Within DFT-PBEsol, Ga3As2Sb (P3m1) is found to have an incompressibility of 61 GPa.